DFT results

Q: What does HSE06 give for ZnIn2Te4 (I-42m)?
A: The ε_∞ is 8.30, the refractive index (RI) is 2.88, the double refraction is 0.005, the below-gap reflectance is 0.235 and the electronic polarizability α_e is 39.8 Å³ per formula unit.

Q: What does r²SCAN+U and HSE06 give for Sr2TaVO6 (I4/m)?
A: The ε_∞ is 4.52, the phonon contribution to the static permittivity is 21.3, the refractive index (RI) is 2.13, the double refraction is 0.027, the below-gap reflectance is 0.130 and the electronic polarizability α_e is 16.1 Å³ per formula unit.

Q: What does r²SCAN and r²SCAN+rVV10 give for Cd2ZnSe2S (Cmc2_1)?
A: The ε_∞ is 6.06, the phonon contribution to the static permittivity is 3.34, the refractive index (RI) is 2.46, the double refraction is 0.018, the below-gap reflectance is 0.178 and the electronic polarizability α_e is 22.5 Å³ per formula unit.

Task: estimate the HSE06 result for RhAsO4 (I4_1md).
Answer: ε_∞ 5.80, refractive index (RI) 2.41, double refraction 0.285, below-gap reflectance 0.171 and electronic polarizability α_e 8.81 Å³ per formula unit

Task: estimate the HSE06 result for NaErCl4 (P2/c).
Answer: ε_∞ 2.71, refractive index (RI) 1.65, double refraction 0.047, below-gap reflectance 0.060 and electronic polarizability α_e 13.6 Å³ per formula unit

Q: What does HSE06 give for NaMoP2O7 (P2_1/c)?
A: The ε_∞ is 2.82, the refractive index (RI) is 1.68, the double refraction is 0.045, the below-gap reflectance is 0.064 and the electronic polarizability α_e is 12.4 Å³ per formula unit.

Task: estimate the HSE06 result for RbCa2Nb3O10 (P4/mmm).
Answer: ε_∞ 3.92, refractive index (RI) 1.98, double refraction 0.110, below-gap reflectance 0.108 and electronic polarizability α_e 27.1 Å³ per formula unit

Q: What does r²SCAN+U and HSE06 give for Cu2Mn(AsO4)2 (P-1)?
A: The ε_∞ is 3.62, the phonon contribution to the static permittivity is 13.8, the refractive index (RI) is 1.90, the double refraction is 0.077, the below-gap reflectance is 0.097 and the electronic polarizability α_e is 17.4 Å³ per formula unit.

Q: What does HSE06 give for NaTeF5 (Pnma)?
A: The ε_∞ is 2.10, the refractive index (RI) is 1.45, the double refraction is 0.064, the below-gap reflectance is 0.034 and the electronic polarizability α_e is 6.84 Å³ per formula unit.

Task: estimate the r2SCAN result for TbSF (P4/nmm).
Answer: ε_∞ 5.37, phonon contribution to the static permittivity 9.76, refractive index (RI) 2.32, double refraction 0.288, below-gap reflectance 0.158 and electronic polarizability α_e 6.93 Å³ per formula unit

Task: estimate the HSE06 result for K2Cu3(SeO3)4 (P-1).
Answer: ε_∞ 3.21, refractive index (RI) 1.79, double refraction 0.158, below-gap reflectance 0.080 and electronic polarizability α_e 31.3 Å³ per formula unit

Task: estimate the r2SCAN result for CdSiAsP (Cc).
Answer: ε_∞ 10.4, phonon contribution to the static permittivity 2.53, refractive index (RI) 3.23, double refraction 0.049, below-gap reflectance 0.278 and electronic polarizability α_e 16.3 Å³ per formula unit

Q: What does HSE06 give for Ca2ZnAs2 (Cmc2_1)?
A: The ε_∞ is 8.77, the refractive index (RI) is 2.96, the double refraction is 0.037, the below-gap reflectance is 0.245 and the electronic polarizability α_e is 20.4 Å³ per formula unit.

Task: estimate the HSE06 result for garnet-type Mn3Cr2Ge3O12.
Answer: ε_∞ 3.91, refractive index (RI) 1.98, double refraction 0.000, below-gap reflectance 0.108 and electronic polarizability α_e 25.7 Å³ per formula unit

Q: What does HSE06 give for VO2 (C2/c)?
A: The ε_∞ is 5.55, the refractive index (RI) is 2.36, the double refraction is 0.090, the below-gap reflectance is 0.163 and the electronic polarizability α_e is 4.88 Å³ per formula unit.
As measured, VO2 (P21/c) has an electronic permittivity of 9.7 and a refractive index of 2.51 (at 630 nm).

Task: estimate the HSE06 result for BaSrMgAs2 (Cmc2_1).
Answer: ε_∞ 7.67, refractive index (RI) 2.77, double refraction 0.016, below-gap reflectance 0.220 and electronic polarizability α_e 24.8 Å³ per formula unit

Q: What does HSE06 give for YFe(AsO4)2 (I-4m2)?
A: The ε_∞ is 3.99, the refractive index (RI) is 2.00, the double refraction is 0.202, the below-gap reflectance is 0.111 and the electronic polarizability α_e is 17.2 Å³ per formula unit.

Q: What does r²SCAN and HSE06 give for Cu2(PO4)F (C2/c)?
A: The ε_∞ is 3.21, the refractive index (RI) is 1.79, the double refraction is 0.027, the below-gap reflectance is 0.081, the electronic polarizability α_e is 8.73 Å³ per formula unit and the highest polar LO phonon frequency is 1159 1/cm.

Q: What does HSE06 give for Sr3Al2N4 (C2/c)?
A: The ε_∞ is 4.93, the refractive index (RI) is 2.22, the double refraction is 0.042, the below-gap reflectance is 0.144 and the electronic polarizability α_e is 18.6 Å³ per formula unit.

Task: estimate the HSE06 result for Li2NiMn2O6 (Cmce).
Answer: ε_∞ 4.82, refractive index (RI) 2.19, double refraction 0.671, below-gap reflectance 0.140 and electronic polarizability α_e 14.5 Å³ per formula unit

Q: What does r2SCAN give for WTeO6 (R-3)?
A: The ε_∞ is 5.32, the phonon contribution to the static permittivity is 29.1, the refractive index (RI) is 2.31, the double refraction is 0.059, the below-gap reflectance is 0.156 and the electronic polarizability α_e is 13.7 Å³ per formula unit.

Task: estimate the r2SCAN result for pyrite FeS2.
Answer: ε_∞ 15.1, phonon contribution to the static permittivity 3.36, refractive index (RI) 3.88, double refraction 0.000, below-gap reflectance 0.349 and electronic polarizability α_e 7.76 Å³ per formula unit
Experimentally, it has an electronic permittivity of 21.32 (infrared reflectivity oscillator fit) and a refractive index of 2.6 (at 550 nm).

Task: estimate the r²SCAN+U and HSE06 result for Mg14NiAlO16 (Pmmm).
Answer: ε_∞ 3.13, phonon contribution to the static permittivity 17.1, refractive index (RI) 1.77, double refraction 0.021, below-gap reflectance 0.077 and electronic polarizability α_e 29.4 Å³ per formula unit

Task: estimate the HSE06 result for CoSeO3·H2O (P21/c).
Answer: ε_∞ 3.14, refractive index (RI) 1.77, double refraction 0.153, below-gap reflectance 0.078 and electronic polarizability α_e 8.56 Å³ per formula unit

Q: What does HSE06 give for TeSe2O6 (P2_1/c)?
A: The ε_∞ is 4.43, the refractive index (RI) is 2.10, the double refraction is 0.250, the below-gap reflectance is 0.127 and the electronic polarizability α_e is 18.9 Å³ per formula unit.

Q: What does r²SCAN+U and HSE06 give for SrMn(PO4)2 (C2/m)?
A: The ε_∞ is 3.49, the phonon contribution to the static permittivity is 9.16, the refractive index (RI) is 1.87, the double refraction is 0.123, the below-gap reflectance is 0.092 and the electronic polarizability α_e is 15.9 Å³ per formula unit.

Task: estimate the HSE06 result for YScO3 (Imma).
Answer: ε_∞ 4.06, refractive index (RI) 2.02, double refraction 0.051, below-gap reflectance 0.113 and electronic polarizability α_e 7.54 Å³ per formula unit

Q: What does HSE06 give for Sn2SiS4 (P2_1/c)?
A: The ε_∞ is 7.05, the refractive index (RI) is 2.65, the double refraction is 0.167, the below-gap reflectance is 0.205 and the electronic polarizability α_e is 27.3 Å³ per formula unit.

Task: estimate the r²SCAN+U and PBEsol+U result for quadruple perovskite YCu3Fe4O12 (Im-3).
Answer: ε_∞ 15.1, phonon contribution to the static permittivity 21.4, refractive index (RI) 3.89, double refraction 0.000, below-gap reflectance 0.349 and electronic polarizability α_e 39.3 Å³ per formula unit

Task: estimate the r2SCAN result for PbZnP2O7 (P2_1/c).
Answer: ε_∞ 3.24, phonon contribution to the static permittivity 9.70, refractive index (RI) 1.80, double refraction 0.044, below-gap reflectance 0.082 and electronic polarizability α_e 14.5 Å³ per formula unit

Task: estimate the HSE06 result for TaO2 (I4_1/a).
Answer: ε_∞ 6.81, refractive index (RI) 2.61, double refraction 0.265, below-gap reflectance 0.199 and electronic polarizability α_e 5.53 Å³ per formula unit

Task: estimate the r2SCAN result for Ba3SrTa2O9 (P6_3/m).
Answer: ε_∞ 3.71, phonon contribution to the static permittivity 15.9, refractive index (RI) 1.93, double refraction 0.085, below-gap reflectance 0.100 and electronic polarizability α_e 28.1 Å³ per formula unit